DFT results

compound  space group  system  theory  remark  formation energy E_f [eV]
InGaAlAs3  C2  neutral Ga-on-As antisite (next to 2 Al, 1 Ga and 1 In), 36-atom cell, from the pure elements  MACE-MPA-0 (machine-learned potential)  -  1.49
Pd7B3  P63mc  neutral B_i center, supercell of 40 atoms, under palladium-rich conditions  PET-MAD-S 1.6 (machine-learned potential)  -  2.26
SrInB2O6  R-3  neutral B vacancy, 40-atom cell, from the pure elements  HSE06  doubtful: it includes the strain energy of another functional's geometry  5.41
Au3Bi5Sb  P31m  neutral B interstitial, 27-atom cell, from the pure elements  r2SCAN  doubtful: it includes the strain energy of another functional's geometry  2.03
Bi3TeS2  P-3m1  neutral V_S center (6-fold site), vs. pure elements, 48 atoms/cell  SevenNet-0+D3(BJ) (machine-learned potential)  -  1.78
cesium auride oxide  P63/mmc  neutral O_i center, vs. pure elements, 30 atoms/cell  r2SCAN  -  -0.80
Ga3AlN2As2  Pm  neutral Al vacancy, 32-atom cell, from the pure elements  PBEsol  -  1.25
MnHf6As2  P31m  neutral V_Hf center (14-fold site), vs. pure elements, 27 atoms/cell  MACE-MPA-0 (machine-learned potential)  -  2.26
Sn3AuCa3Ge2  P31m  neutral V_Ge center, vs. pure elements, 27 atoms/cell  MACE-MPA-0 (machine-learned potential)  -  0.45
MgCaBaTe3  Cmcm  neutral V_Te center (6-fold site), vs. pure elements, 36 atoms/cell  PBEsol  -  3.21
Ba2Au3Cu  Fmmm  neutral Au vacancy (site 1 of 2), 36-atom cell, from the pure elements  PET-OMAD-S (machine-learned potential)  -  1.09
Mg3CdZn2S6  R3m  neutral Zn vacancy (site 1 of 2), 48-atom cell, from the pure elements  r2SCAN  -  4.66
AgCu9  Cmmm  neutral Ag vacancy, 50-atom cell, Cu-rich  LDA  doubtful: it includes the strain energy of another functional's geometry  1.81
ZnCdMgS3  Cm  neutral V_S center (next to 1 Cd, 2 Mg and 1 Zn), vs. pure elements, 36 atoms/cell  r²SCAN+rVV10  -  3.98
In2Pd4CaSr  P-6m2  neutral V_Sr center, vs. pure elements, 32 atoms/cell  PBEsol  doubtful  3.35
Al5Co2Ta  I4/mmm  neutral V_Co center, vs. pure elements, 40 atoms/cell  HSE06  doubtful: it includes the strain energy of another functional's geometry  1.20
PdAu2Zn2  R-3m  neutral Au vacancy, 35-atom cell, from the pure elements  r²SCAN+SOC  doubtful: it includes the strain energy of another functional's geometry  0.74
BiYLaTe  R3m  neutral V_Y center, vs. pure elements, 52 atoms/cell  r²SCAN+SOC  doubtful: it includes the strain energy of another functional's geometry  1.73
ordered CdS0.25Se0.75  Pm  neutral Se_S center (site 1 of 2), vs. pure elements, 32 atoms/cell  LDA  doubtful: it includes the strain energy of another functional's geometry  0.16
TiCoInSe3  P21/m  neutral V_In center, vs. pure elements, 36 atoms/cell  HSE06  doubtful: it includes the strain energy of another functional's geometry  -0.12
Mo3NbAs6  Cm  neutral B_i center, vs. pure elements, 30 atoms/cell  r²SCAN+SOC  doubtful: it includes the strain energy of another functional's geometry  0.54
Mo2V2Se7Te  Cm  neutral Se vacancy (site 6 of 7), 24-atom cell, from the pure elements  rVV10  -  2.07
YLiCs2I6  Fm-3m  neutral V_Li center, vs. pure elements, 40 atoms/cell  r²SCAN+D3(BJ)  doubtful: it includes the strain energy of another functional's geometry  3.31
Zn3Mg2S4Te  Cm  neutral Cu_i center, vs. pure elements, 30 atoms/cell  LDA  doubtful: it includes the strain energy of another functional's geometry  2.01
Sn2Ge3SiN8  R3m  neutral Sn vacancy (6-fold site), 28-atom cell, from the pure elements  vdW-DF2  doubtful: it includes the strain energy of another functional's geometry  3.24
Hf2TaIr  P4/mmm  neutral Ir vacancy, 32-atom cell, from the pure elements  MACE-MPA-0 (machine-learned potential)  -  2.34
Ta2ZnN4  Fd-3m  neutral V_Zn center, vs. pure elements, 28 atoms/cell  HSE06  doubtful: it includes the strain energy of another functional's geometry  5.85
Pt3Ti2Hf3  P63/mcm  neutral V_Pt center, vs. pure elements, 32 atoms/cell  PET-MAD-S 1.6 (machine-learned potential)  -  4.26
ordered Hf0.25Ti0.75Zn2  P3m1  neutral V_Ti center (next to 3 Hf, 1 Ti and 12 Zn), vs. pure elements, 36 atoms/cell  PBEsol  -  2.11
Zn7MgSSe7  Cm  neutral Cu_i center, vs. pure elements, 32 atoms/cell  LDA  doubtful: it includes the strain energy of another functional's geometry  2.47
Mo2W2STe7  P3m1  neutral V_Te center (site 5 of 7), vs. pure elements, 36 atoms/cell  HSE06  doubtful: it includes the strain energy of another functional's geometry  1.76
Rh6SrGeAs3  P-6m2  neutral Sr_i center, vs. pure elements, 33 atoms/cell  r2SCAN  doubtful: a reported test of magnetic order or of stability may not show what is said of it  6.87